Computed values

| Formula | Symmetry | Theory | Result |
|---|---|---|---|
| YFe5Al7 | Imm2 | DFT-r2SCAN | mean Bader basin volume (Y) 14.8 Å³; mean Bader basin volume (Fe) 18.1 Å³; mean Bader basin volume (Al) 11.9 Å³ |
| aluminum monoxycarbide (Al<sub>2</sub>CO) | I-42d | DFT-r2SCAN | mean Bader basin volume (Al) 4.2 Å³; mean Bader basin volume (C) 21.2 Å³; mean Bader basin volume (O) 15.1 Å³ |